Np2Rh9Ta [P-3m1, no. 164] | r2SCAN meta-GGA | magnetization M 0.42 Bohr magnetons per atom
Lu2O4S3Y2 [Amm2, no. 38] | MACE-MPA-0 (machine-learned potential) | cell volume per atom 16.7 Å^3/atom
InS3Si [C2/m, no. 12], ultrathin sheet, 1 layer | r²SCAN+rVV10 (remark: doubtful: it includes the strain energy of another functional's geometry) | E_f -0.69 eV atom⁻¹
CaGe2Rh2(100) surface [I4/mmm, no. 139], 8.2 Å film | r2SCAN meta-GGA | computed bandgap energy 0.00 eV
Hg3Se2Te3Zn2 [Cm, no. 8], neutral missing Te atom (site 3 of 3), 30-atom cell | r²SCAN0 | computed maximum gap around the Fermi energy 2.141 eV | computed HOMO-LUMO gap 2.141 eV
Ca2LiNTe [P4/mmm, no. 123], Pb incorporated on the Li sublattice, 1 in 6 | r2SCAN meta-GGA (remark: doubtful) | substitution energy 2.83 eV
Al4SeS3Cl4 [P3m1] | r²SCAN+D3(BJ) | computed bandgap energy 4.21 eV
Au3Nb13 [Amm2, no. 38], neutral missing Au atom (next to 3 Au and 11 Nb), 32-atom cell | r²SCAN+SOC | near-Fermi-level density of states (DOS, window half-width ≈ 0.4 eV) 0.875 states/eV per atom
LaAlTa2O8 [Cm], neutral Al vacancy, 48-atom cell | r2SCAN meta-GGA | net μ_spin per cell 1 μB | max. atomic spin moment ms 0.754 μB
gray tin (tin), Ca on a lattice site, 1 in 32 | SOGGA | near-Fermi-level density of states (DOS, window half-width ≈ 0.4 eV) 0.241 states/eV per atom
Co2Ga3V [P4/mmm, no. 123] | r2SCAN meta-GGA | C33 227.9 GPa | C44 130.4 GPa | Poisson's ratio (Voigt–Reuss–Hill average) 0.296 | polycrystalline P-wave velocity 5.948 km s⁻¹ | transverse sound velocity vt of the polycrystalline aggregate 3.200 km s⁻¹ | θD from the mean sound velocity 461.1 K
zircon-type dysprosium arsenate | DFT (PBEsol) | near-Fermi-level density of states (DOS, window half-width ≈ 0.4 eV) 0.942 states/eV per atom | degree of spin polarisation around EF -100 % | max. atomic spin moment ms 4.864 μB
Ni3Ta, slab cut parallel to the (0001) plane, about 13 Å thick, with Cu for the outermost Ni | DFT (PBEsol) | electron work function 4.70 eV
Y2GeMoO8 [I-4], La substituting for Y (site 2 of 2), 10% La | r2SCAN meta-GGA | computed maximum gap around the Fermi energy 2.696 eV | computed HOMO-LUMO gap 2.696 eV
TiTaC [R3m], Hf substituting for Ta (site 1 of 2), 1 in 8 | r2SCAN meta-GGA | lattice parameter along the a axis 6.136 Å | c-axis lattice parameter 15.04 Å | average distance from the impurity site to the 3 nearest atoms 2.260 Å | change in average atomic volume 1.194 %
CN7Zr8 [P4/mmm, no. 123], neutral missing N atom (site 4 of 4), 32-atom cell, from the pure elements | DFT-LDA (remark: doubtful: it includes the strain energy of another functional's geometry) | defect formation enthalpy ΔHf 4.02 eV